Calculated properties

InGaZnO₄ (amorphous, low density, 5.24 g/cm³), Ga atom (neighbours O at 1.83, 1.84 and 1.87 Å; H at 1.65 Å; nearest metal Zn at 3.10 Å; 1.65 Å from the defect) at an O vacancy holding one H (charge +1; as H on metal; the missing O was bonded to 1 Ga and 2 Zn; nearest metals Ga at 1.9 Å, Zn at 2.1 Å, Zn at 2.2 Å, Zn at 3.0 Å and Ga at 3.0 Å) by HSE06 on r2SCAN geometries (remark: such values missed their lab check; a learned potential made the glass; includes a lasting rearrangement of the glass) → gallium-71 quadrupolar coupling C_Q -15.0 MHz, η (EFG) 0.45